Computed values

ZrAgNi4 [F-43m] by DFT (PBEsol) → cell volume per atom 13 Å³ per atom
Ag<sub>2</sub>CdGeS<sub>2</sub>TeSe [P1, triclinic] by DFT (r2SCAN) → CBM effective mass 0.11 m₀
C<sub>4</sub>F<sub>12</sub>P<sub>2</sub> [P-1, triclinic] by r²SCAN+D3(BJ) (remark: doubtful) → harmonic mean of the directional hole effective masses 3.065 m₀
Ru<sub>7</sub>Rh<sub>2</sub> [P-31m, trigonal] by MS0 → cell volume per atom 13 Å³ per atom
ordered TiSi<sub>0.5</sub>Ge<sub>0.5</sub> [Pmmm, orthorhombic] by hybrid DFT (HSE06) → lowest zone-center optical phonon frequency (negative if imaginary) 96.47 cm-1
InGaSSe<sub>2</sub> [Cc, monoclinic] by N12 → calculated band gap 1.6 eV
Mo2SeTe3 [Pm] by rVV10 → formation energy per atom -0.3 eV per atom
HfAgZn<sub>4</sub> [P4/mmm, tetragonal] by hybrid DFT (HSE06) → calculated band gap 0.0 eV
TaMo<sub>6</sub> [R-3m, rhombohedral], +2% biaxial strain in the (0001) plane, other dimensions held by hybrid DFT (HSE06) → calculated band gap 0.0 eV
TlSbTeO<sub>6</sub> [P312, trigonal] by DFT (LDA) → cell volume per atom 16 Å³ per atom
Mn<sub>2</sub>CoSn [F-43m, cubic] by TM → cell volume per atom 14 Å³ per atom
Ge<sub>3</sub>O<sub>4</sub> [P2<sub>1</sub>/c, monoclinic], +1.5% uniaxial strain along [001] by r²SCAN+rVV10 → length of lattice vector b 4.456 Å, cell parameter along the c axis 5.387 Å, density 5.235 g/cm3, nearest-neighbor distance averaged over all atoms 1.887 Å, shortest Ge nearest-neighbour distance 1.883 Å, first-shell Ge bond distance (max.) 1.934 Å
Sn3TeSeI2 [Cm] by DFT (PBEsol) → cell volume per atom 35 Å³ per atom
Ga3SiCN3 [Pm] by RS-DDH → calculated minimum direct band gap 3.971 eV
Al<sub>2</sub>C [P6<sub>3</sub>/mmc, hexagonal] by DFT (PBEsol) → cell volume per atom 13 Å³ per atom
HfZrTi<sub>2</sub>S<sub>8</sub> [P3m1, trigonal] by r²SCAN+D3(BJ) → calculated minimum direct band gap 0.617 eV
antiperovskite Ti<sub>3</sub>InN by AM05 → cell volume per atom 14 Å³ per atom
Ga<sub>2</sub>BP<sub>3</sub> [P3m1, trigonal], +1.2% uniaxial strain along [0001] by DFT (PBEsol) → cell volume per atom 17 Å³ per atom
ScCu<sub>5</sub> [P6/mmm, hexagonal] by DFT (LDA) → DOS near E<sub>F</sub> (about ±0.2 eV) 0.564 states/eV per atom
MgGe<sub>3</sub>O<sub>4</sub> [I4mm, tetragonal] by optB88-vdW → formation energy per atom -1.5 eV per atom
sodium iodate (NaIO<sub>3</sub>) [R3m, rhombohedral] by DFT (r2SCAN) → lowest zone-center optical phonon frequency (negative if imaginary) 29.25 cm-1, relative permittivity ε<sub>r</sub> (electronic contribution, averaged over directions) 3.193, directionally averaged long-wavelength refractive index 1.787; vs measured: NaIO3 (orthorhombic, Pnma): refractive index = 1.63 (at 589 nm, middle principal value)
KGeSb [P3m1] by DFT (PBEsol) → formation energy per atom -0.2 eV per atom
HfIr<sub>2</sub>Si<sub>2</sub> [I4/mmm, tetragonal] by DFT (r2SCAN) → lowest zone-center optical phonon frequency (negative if imaginary) 76.32 cm-1
Ti<sub>2</sub>Ni<sub>2</sub>GeSi [R3m, rhombohedral] by hybrid DFT (HSE06) → cell volume per atom 14 Å³ per atom